## SnPtSe (P213, no. 198)
r2SCAN+rVV10 results
net magnetization: 0.00 μB per atom

## CaGe3Se4 (R3m, no. 160)
B3LYP results
net magnetization: 0.00 μB per atom

## HgZnSiO4 (I-4)
r2SCAN results
net magnetization: 0.00 μB per atom

## TiHf2Te2 (I4/mmm, no. 139)
r2SCAN+D4 results
remark: the magnetic order is undecided
net magnetization: 0.00 μB per atom

## Bi3PbTl4 (P3m1, no. 156)
r2SCAN results
net magnetization: 0.00 μB per atom

## Mn5Ca2Ba7O20 (Amm2, no. 38)
r2SCAN+U results
remark: the magnetic order is undecided
net magnetization: 0.00 μB per atom

## Nb7O12F9 (R-3, no. 148)
r2SCAN results
remark: the magnetic order is undecided
net magnetization: 0.07 μB per atom

## Al4SiO8 (P-4m2, no. 115)
r2SCAN results
net magnetization: 0.00 μB per atom

## Pt2ZnTe2 (R-3m, no. 166)
r2SCAN+rVV10 results
net magnetization: 0.00 μB per atom

## ScBiCl6 (P-31c, no. 163)
r2SCAN results
net magnetization: 0.00 μB per atom

## ZnTl2SiTe4 (I-42m, no. 121)
r2SCAN+rVV10 results
net magnetization: 0.00 μB per atom

## W4Ta8LiN16 (P4/mmm, no. 123)
r2SCAN results
net magnetization: 0.00 μB per atom

## InNb4Ti2Zr (P4/mmm, no. 123)
r2SCAN results
net magnetization: 0.00 μB per atom

## NbYO4 (P2/c, no. 13)
r2SCAN results
net magnetization: 0.00 μB per atom

## NbTeS4 (P21/c, no. 14)
r2SCAN results
net magnetization: 0.00 μB per atom

## SnCa3Te4 (R-3m, no. 166)
r2SCAN+rVV10 results
net magnetization: 0.00 μB per atom

## Ni3CaO5 (P21/m, no. 11)
r2SCAN results
net magnetization: 0.00 μB per atom

## Rb5O (P-6, no. 174)
optB86b-vdW results
net magnetization: 0.00 μB per atom

## SnAl2In2Te4 (P-4, no. 81)
r2SCAN+rVV10 results
net magnetization: 0.00 μB per atom

## Ca3YCuSi7 (P-6m2)
r2SCAN results
net magnetization: 0.00 μB per atom

## BeMgSe2 (I-42d, no. 122)
r2SCAN results
net magnetization: 0.00 μB per atom

## Cu22OTe16 (Cm, no. 8)
r2SCAN results
net magnetization: 0.00 μB per atom

## BONH2 (Pna21, no. 33)
r2SCAN results
net magnetization: 0.00 μB per atom

## Cs2PtSe16 (P-4b2)
r2SCAN+rVV10 results
net magnetization: 0.00 μB per atom

## Ta4Ba3O12 (Im-3m, no. 229)
r2SCAN results
net magnetization: 0.00 μB per atom

## AlTb7 (Fm-3m, no. 225)
r2SCAN results
remark: 4f moments left out
net magnetization: 0.00 μB per atom

## Au5Gd3O12 (P-1, no. 2)
r2SCAN results
remark: the magnetic order is undecided
net magnetization: 0.00 μB per atom

## Sn2LiKTe3 (P63mc, no. 186)
r2SCANh results
net magnetization: 0.00 μB per atom

## Fe2Pt2O7 (C2/c)
r2SCAN+U results
net magnetization: 0.00 μB per atom

## Al2Co4FeSc (I41/amd, no. 141)
PBEsol results
net magnetization: 0.62 μB per atom

## Al8Ti3N12 (Cm)
r2SCAN results
net magnetization: 0.00 μB per atom

## Na2SbAsSeS3 (P1, no. 1)
r2SCAN+rVV10 results
net magnetization: 0.00 μB per atom